First-principles data

At the r2SCAN+rVV10 level, EtI adsorbed on β-Si3N4(0001) with 6.0 F and 6.0 NH per nm² (coverage 0.67 per nm², intact) shows a shortest nonbonded I···F distance between adsorbate I and surface F of 3.23 Å, a largest Δd(I-C) on adsorption of 0.009 Å, a largest Δd(C-H) on adsorption of 0.001 Å and a largest C-C bond length change upon adsorption of 0.000 Å.